crystal	space group	theory	remark	result
hexagonal Cd(0001) deposited on hexagonal Nb5N6(0001)	-	r²SCAN+rVV10	-	work per unit area to separate the interface into two free surfaces 1.61 J/m2; shortest distance across the interface 2.91 angstrom; work function difference (film minus the substrate) 0.333 eV
cubic TiN(100) deposited on orthorhombic PbZrO3(011), coincidence cell 2	-	r²SCAN+rVV10	-	shortest distance across the interface 1.88 angstrom; interfacial dipole energy -0.750 eV
film of TaN(10-10) [P-6m2] on tetragonal ZnSiAs2(101)	-	r²SCAN+rVV10 with HSE06 band edges	this method failed a lab check: a barrier's change between two metals on one substrate	n-type barrier height 1.50 eV; p-type barrier height 0.198 eV
rocksaline MgMoN2(0001) deposited on orthorhombic Ag2SO4(001)	-	r²SCAN+rVV10	-	work per unit area to separate the interface into two free surfaces 2.23 J/m2; shortest distance across the interface 1.94 angstrom; interfacial dipole energy -1.85 eV
GaNiLa2Si2	Imm2	r²SCAN	-	bulk modulus B 89 GPa
W2N3 (ditungsten trinitride)	Cm	the RPA on formation and cohesion (on r²SCAN's orbitals)	-	RPA-calculated E_form -0.39 eV per atom; RPA cohesive energy 6.63 eV per atom
2D heterostructure MgCl2/phosphorene	-	r²SCAN+rVV10 with HSE06 band edges	this method failed a lab check: barrier for holes	valence band step from the top layer to the bottom layer 3.84 eV
I-42d AgInSe2(101) on I-42d CuInSe2(103)	-	r²SCAN+rVV10	-	work per unit area to separate the interface into two free surfaces 0.629 J/m2; shortest distance across the interface 2.62 angstrom; interfacial dipole energy -0.109 eV
R-3m SrNiF6(10-10) on Fm-3m KBr(110)	-	r²SCAN+rVV10	-	work per unit area to separate the interface into two free surfaces 0.537 J/m2; shortest distance across the interface 2.54 angstrom; interfacial dipole energy 1.41 eV
hexagonal YGa2(11-20) deposited on tetragonal FePt(100)	-	r²SCAN+rVV10	-	work per unit area to separate the interface into two free surfaces 3.92 J/m2; shortest distance across the interface 2.41 angstrom; work function difference (film minus the substrate) -0.336 eV
C15 NdMg2(100) deposited on cubic KCl(100)	-	r²SCAN+rVV10	this method failed a lab check: work of separation	work per unit area to separate the interface into two free surfaces 0.480 J/m2
hexagonal SrIn2P2(10-10) deposited on tetragonal AlGaAs2(100) [zincblende (110)]	-	r²SCAN+rVV10	-	work per unit area to separate the interface into two free surfaces 0.420 J/m2; shortest distance across the interface 2.74 angstrom; interfacial dipole energy -0.570 eV
2D heterostructure ZrNCl/CdI2	-	r²SCAN+rVV10	-	interlayer binding energy 10.5 meV/Å^2; interlayer distance 3.59 angstrom; interface dipole potential step -0.0273 eV
orthorhombic Si2N2O(110) deposited on monoclinic TaON(100)	-	r²SCAN+rVV10	-	work per unit area to separate the interface into two free surfaces 2.66 J/m2; shortest distance across the interface 1.65 angstrom; interfacial dipole energy -0.129 eV
2D heterostructure WSi2N4/ZnPS3	-	r²SCAN+rVV10 with HSE06 band edges	this method failed a lab check: barrier for holes	valence band step from the top layer to the bottom layer -1.08 eV
Pm-3m CsPbCl3(110) on P63mc ZnO(11-20)	-	r²SCAN+rVV10 with HSE06 band edges	-	valence band step from the substrate to the film 1.42 eV; conduction band step from the substrate to the film 0.451 eV